rhombohedral Ti₃Y₅N₈ in R3̄m, -0.8% [11̄00] uniaxial strain; DFT (LDA); density of states N(E) averaged over approximately EF ± 0.4 eV 0.276 states/eV per atom
orthorhombic InCdZn₆Ca₈ in Cmmm; DFT-PBEsol; density of states N(E) averaged over approximately EF ± 0.4 eV 0.646 states/eV per atom
Ga7P2Bi4Sb in R3m; DFT (r2SCAN); density of states N(E) averaged over approximately EF ± 0.4 eV 0.083 states/eV per atom
monoclinic In₂AlCu₃Ir₆ in C2/m, using the Ag₆Cu₃AlIn₂ cell parameters; DFT (r2SCAN); density of states N(E) averaged over approximately EF ± 0.4 eV 1.019 states/eV per atom
MnFe2PtNi2 in P4mm, +2% biaxial strain in the (001) plane; PBEsol+SOC (remark: doubtful); density of states N(E) averaged over approximately EF ± 0.4 eV 0.981 states/eV per atom; maximum local spin moment 3.307 μ_B; largest magnitude of the atomic orbital moment μL 0.065 μ_B
tetragonal CoFeMn₈Ti₁₀ in I4/mmm; DFT-PBEsol (remark: doubtful); density of states N(E) averaged over approximately EF ± 0.4 eV 1.063 states/eV per atom
orthorhombic MnYC₂ in Cmcm, spin spiral, turn angle 90°; DFT (LDA); density of states N(E) averaged over approximately EF ± 0.4 eV 0.639 states/eV per atom; maximum local spin moment 0.891 μ_B
monoclinic Co₄V₃TaSi₄ in Pm; DFT-PBEsol; density of states N(E) averaged over approximately EF ± 0.4 eV 0.694 states/eV per atom
MoAl5 in P6322; DFT-PBEsol; density of states N(E) averaged over approximately EF ± 0.4 eV 0.200 states/eV per atom; energy relative to the P321 phase -2.80 meV per atom
YRu4Si6 in I-42m; DFT (r2SCAN); density of states N(E) averaged over approximately EF ± 0.4 eV 0.354 states/eV per atom
Mg4TeSeS10 in P-1, at 1 GPa; SCAN; density of states N(E) averaged over approximately EF ± 0.4 eV 0.219 states/eV per atom
orthorhombic NiFe₁₃ in Amm2, +1.5% (100) biaxial strain; DFT (r2SCAN) (remark: doubtful: it relaxed to a cell whose proportions differ from the given one's by over 8%); density of states N(E) averaged over approximately EF ± 0.4 eV 0.773 states/eV per atom; spin polarization near the Fermi level -65.69 %; maximum local spin moment 2.949 μ_B; elastic strain energy 6.211 meV per atom; average in-plane stress (σxx + σyy)/2 (tensile > 0) 5.377 GPa
tetragonal AlSc₆N₇ in I4/mmm, 6 GPa; DFT-PBEsol; density of states N(E) averaged over approximately EF ± 0.4 eV 0.035 states/eV per atom
rhombohedral Pt₄BaO₈ in R3̄m; AM05 (remark: doubtful: a missing or small moment may come from starting with too little spin, or none); density of states N(E) averaged over approximately EF ± 0.4 eV 0.671 states/eV per atom
CdSnAs2 in Ama2, +1.5% biaxial strain in the (001) plane; TM; density of states N(E) averaged over approximately EF ± 0.4 eV 0.131 states/eV per atom
orthorhombic NbO₂ in Pbca; hybrid DFT (HSE06); density of states N(E) averaged over approximately EF ± 0.4 eV 0.379 states/eV per atom; energy relative to the I41/a phase 138.5 meV per atom
orthorhombic CoGe₂ in Cmce; WC; density of states N(E) averaged over approximately EF ± 0.4 eV 0.462 states/eV per atom
tetragonal ordered Ba₁.₅Sr₀.₅NiBiO₆ in P4̄m2; r2SCAN+rVV10; density of states N(E) averaged over approximately EF ± 0.4 eV 0.175 states/eV per atom
tetragonal ZnAu₆V in P4/mmm; DFT (r2SCAN); density of states N(E) averaged over approximately EF ± 0.4 eV 0.554 states/eV per atom; maximum local spin moment 2.646 μ_B
triclinic NiRhVTa₅ in P1, P1-type order, 58% pairs of dissimilar atoms; r2SCAN+rVV10; density of states N(E) averaged over approximately EF ± 0.4 eV 0.883 states/eV per atom
trigonal Ge₃Si₂C in P3m1; rMS-RPBEl; density of states N(E) averaged over approximately EF ± 0.4 eV 0.111 states/eV per atom
monoclinic GaCuO₂ in Pm; r2SCAN-L (remark: doubtful: the average over energy may be far from the value at the Fermi level itself, and can even change the other way); density of states N(E) averaged over approximately EF ± 0.4 eV 0.275 states/eV per atom
orthorhombic NbHf₂GeO₈ in Cmmm; r2SCAN+rVV10 (remark: doubtful: a missing or small moment may come from starting with too little spin, or none); density of states N(E) averaged over approximately EF ± 0.4 eV 0.144 states/eV per atom
hexagonal Co₁₃Ti₃ in P6̄m2, 16 GPa; DFT (r2SCAN) (remark: doubtful); density of states N(E) averaged over approximately EF ± 0.4 eV 0.721 states/eV per atom; spin polarization near the Fermi level -66.98 %; maximum local spin moment 1.863 μ_B